formula; symmetry; case; experimental value; theory; remark; result
MoNaO2; R-3m; temperature: 300; -; Boltzmann equation in PET-OMat, on a structure that the potential relaxed and DFT didn't; -; "fractional contribution of the wave-like channel to κph at T = 300 K from the BTE using a machine-learning potential (MLP) 1.22 %; fraction of the scattering of heat-carrying phonons arising from four-phonon (4ph) processes at 300 K in a Boltzmann transport calculation with a machine learning interatomic potential (MLIP) 16.5 %; Λ50 at 300 K (phonon BTE, MLIP) 24.6 nm; MLIP lattice thermal conductivity in the a direction at 300 K from the phonon BTE 19.22 W/(m·K); κph,b (300 K, MLIP + BTE) 19.22 W/(m·K); c-axis κ_lat at 300 K from Boltzmann transport with a machine-learned force field 4.68 W/(m·K)"
Zr4O5N2; P1; -; -; HSE06; -; theoretical E_gap 3.44 eV
W3Y2O12; P21/c; -; -; r2SCAN; -; bulk modulus B0 69 GPa
Sr2ZrTiB4O12; P-1; -; -; DD-RSH-CAM with spin-orbit coupling; -; theoretical E_gap 7.08 eV
SnCs4O4; Fddd; -; -; r2SCAN; -; total magnetic moment per atom 0.00 μ_B/atom
Li2Zn3Ge3O4N4; P2221; -; -; HSE06; -; E_form -1.08 eV per atom
RbBaTiTaO6; R3m; -; -; r2SCAN; -; total magnetic moment per atom 0.00 μ_B/atom
InZnON; Pca21; -; -; AMSET without the carriers' screening of phonons (r²SCAN's bands fitted to HSE06's, with spin-orbit coupling); -; "hole mobility at 600 K (AMSET) 3 cm² V⁻¹ s⁻¹; (S²σ)_max for hole doping (AMSET, T = 600 K) 8.0 μW/(cm K²); Seebeck coefficient calculated with AMSET at 600 K and a hole concentration of 10¹⁹ cm⁻³ 525 μV/K; peak p-type ZT at 600 K with an assumed lattice thermal conductivity 0.38; AMSET-calculated p-type mobility at 600 K along the axis with the second-highest mobility 4 cm² V⁻¹ s⁻¹; Fröhlich scattering rate for holes in the pristine material at 600 K 206.2 per ps"
Bi2Tl; P6/mmm; -; -; r²SCAN+rVV10; -; E_form 0.00 eV per atom
Cr7Ag3O12; P63/mcm; carriers: holes; -; HSE06 with spin-orbit coupling where it matters, at 300 K; without spin-orbit coupling; hole density-of-states effective mass (HSE06) 17.67 m_0
FeMgO2; R-3m; temperature: 300, grain: 20; -; Boltzmann equation in PET-OMat, on a structure that the potential relaxed and DFT didn't; -; "average κL at 300 K (MLIP, BTE) 7.43 W/(m·K); BTE-calculated κ_latt in the direction of easiest heat flow at 300 K (ML interatomic potential) 8.27 W/(m·K); smallest eigenvalue of κ_lat (ML potential, phonon BTE, T = 300 K) 5.74 W/(m·K); anisotropy factor κ_lat(max)/κ_lat(min) at T = 300 K from the BTE with MLIP force constants 1.44; mean lattice contribution to the thermal conductivity at 300 K with all elements monoisotopic (Boltzmann equation, machine-learnt potential) 7.50 W/(m·K); average phonon broadening relative to mode frequency at 300 K from the BTE with a machine-learning force field 4.16 %"
V3Mg2Pb2AgO12; I41/acd; -; -; r²SCAN+U; -; theoretical minimum direct energy gap 2.67 eV
ZnSe; P42/mnm; -; "ZnSe (phase not stated): band gap 2.7 eV (300 K, direct; zincblende and wurtzite not distinguished)"; r2SCAN; -; theoretical E_gap 2.01 eV
Mo2CaO4; Pnma; -; -; r²SCAN+U; -; atomic volume 11.9 Å³/atom
FeAlO4H2; Pmn21; -; -; r²SCAN+rVV10; -; "shear modulus 61 GPa; Young's modulus of elasticity 154 GPa"
Sc2YP2S; Immm; (0 0 1) surface; -; PBEsol; -; electron work function 3.38 eV
V3Mg3BaTlO12; Imma; -; -; r2SCAN; -; E_form -2.74 eV per atom
ZnCd2Br6; P-31m; -; -; r2SCAN; -; bulk modulus B0 14 GPa
Hg3TeSe2; Cc; -; -; r²SCAN+rVV10, with independent particles; -; "extinction coefficient κ of the film at a wavelength of 365 nm 1.27; refractive index n of the film at 365 nm 2.42"
AlTiOs2; P4/mmm; -; -; r²SCAN, with independent particles; -; "extinction coefficient κ of the film at a wavelength of 365 nm 3.05; refractive index n of the film at 365 nm 3.96"
Tl2Ag4La2Y2Te9; C2/m; temperature: 300; -; Boltzmann equation in PET-MAD, on a structure that the potential relaxed and DFT didn't; -; "average κL at 300 K (MLIP, BTE) 0.39 W/(m·K); BTE-calculated κ_latt in the direction of easiest heat flow at 300 K (ML interatomic potential) 0.59 W/(m·K); smallest eigenvalue of κ_lat (ML potential, phonon BTE, T = 300 K) 0.28 W/(m·K); anisotropy factor κ_lat(max)/κ_lat(min) at T = 300 K from the BTE with MLIP force constants 2.15; mean lattice contribution to the thermal conductivity at 300 K with all elements monoisotopic (Boltzmann equation, machine-learnt potential) 0.39 W/(m·K); average phonon broadening relative to mode frequency at 300 K from the BTE with a machine-learning force field 5.41 %"
CsVW2S6; P-62m; -; -; r²SCAN+rVV10; -; atomic volume 23.6 Å³/atom
Sn3Th10O26; P2/c; -; -; HSE06; -; "theoretical minimum direct energy gap 3.75 eV; mass per unit volume 9.45 g cm⁻³; signed distance to the hull of all other phases (positive above) 20 meV per atom"
ZnGaAlSiN4; Pc; -; -; r²SCAN+rVV10; -; total magnetic moment per atom 0.00 μ_B/atom